First-principles data

When Ca2PbTe3 (P4/nmm) is calculated with AMSET (on r2SCAN's bands), the mobility of electrons in the cell is 181.1 cm²/(V s) and the mobility of holes in the cell is 136.0 cm²/(V s). We ran DFT-HSE06 on AgMgZnInTe4 (I-4) and found that its theoretical band gap is 1.7 eV. When La2Fe3Sn5 (I-42m) is calculated with DFT-r2SCAN, the net magnetic moment is 0.0 μB/atom. We ran r2SCAN+rVV10 on Cu3Si2Bi3 (P1) and found that its density is 8.39 g/cm³, its energy above competing phases is 65 meV/atom, its cohesive energy is 3.68 eV/atom and its states at Fermi level is 0.21 per eV per atom. When ordered Sc0.2Ga0.8N (Pmn2_1) is calculated with DFT-r2SCAN, the volume is 11 Å³/atom. We ran DFT-r2SCAN on NaWSi2 (P2_1/m) and found that its theoretical band gap is 0.0 eV. We ran HSEsol on Ag3VO4 (P2_12_12_1) and found that its formation energy is -1.1 eV/atom. We ran DFT-r2SCAN on BaBiO3 (Pm-3m) and found that its mass that the first step gives off as O2 is 2.0 %.